Q: What does r²SCAN+rVV10 give for the reaction Si2H6(g) + H* → SiH3* + SiH4(g) (exchange with a surface group; the molecule's Si atom gives one of its own H atoms to the leaving group, and takes the surface's) at a surface Si atom on hydrogen-passivated silicon (001) 2×1 surface at −1.5% strain parallel to the surface (2.29 nm² cell)?
A: The R(Si-Si) in the transition-state geometry, new bond is 3.08 Å, the distance between Si and H at the transition state, the shorter of two bonds the reaction forms is 1.57 Å, the TS bond distance Si-H, longer of the two bonds formed in the reaction is 2.25 Å, the transition-state interatomic distance of the Si–Si bond broken in the reaction is 2.59 Å, the R(Si-H) in the transition-state geometry, shorter of the two bonds broken is 1.51 Å and the TS bond length of the longer of the two Si–H bonds that are cleaved is 1.81 Å.